Q: What does optB88-vdW//r²SCAN+rVV10 give for the reaction Mo(cht)(CO)3 → C10H7MoO3* + H* (by C-H scission; Mo(cht)(CO)3 = tricarbonyl(cycloheptatriene)molybdenum) on clean (111) surface of platinum (lateral cell area: 1.07 nm²) (remark: not checked against measurements; its electronic state is in doubt)?
A: The ΔE<sub>r</sub> for forming the adsorbed products from the non-interacting reactants is -2.81 eV.

Q: What does r²SCAN+rVV10//rev-vdW-DF2 give for the elementary step *SiH<sub>2</sub>N(C(CH<sub>3</sub>)(NCH(CH<sub>3</sub>)<sub>2</sub>))(CH(CH<sub>3</sub>)<sub>2</sub>) → *SiHN(C(CH<sub>3</sub>)(NCH(CH<sub>3</sub>)<sub>2</sub>))(CH(CH<sub>3</sub>)<sub>2</sub>) + *H on the Co/Si termination of CoSi<sub>2</sub>(110) (remark: not checked against measurements)?
A: The reaction energy for separately adsorbed reactants and products is -0.09 eV.